tantalum(V) nitride (#63), Zn_i, with the pure elements as reservoirs by hybrid DFT (HSE06) (remark: a lower state may be missing; not checked against measurements) => formation energy ΔE_f with the Fermi level at the center of the bandgap -0.37 eV, equilibrium charge state for a mid-gap Fermi level 2 e, ΔE_f(q = +2) with the Fermi energy at the VBM -2.65 eV
HfZrO4 (P-1), Si on Hf's site, an ordered alloy, with the pure elements as reservoirs by r²SCAN with HSE06 band edges (remark: not checked against measurements) => formation energy ΔE_f with the Fermi level at the center of the bandgap 4.80 eV, equilibrium charge state for a mid-gap Fermi level 0.00 e
Si2CN4 (Aea2), interstitial Li, with the pure elements as reservoirs by r²SCAN with HSE06 band edges (remark: a lower state may be missing; not checked against measurements) => formation energy ΔE_f with the Fermi level at the center of the bandgap -0.93 eV, equilibrium charge state for a mid-gap Fermi level 1 e
3R-molybdenum disulfide (#160), Cu_i, with the pure elements as reservoirs by r²SCAN+rVV10 with HSE06 band edges (remark: a lower state may be missing; not checked against measurements) => formation energy ΔE_f with the Fermi level at the center of the bandgap 0.91 eV, equilibrium charge state for a mid-gap Fermi level 1 e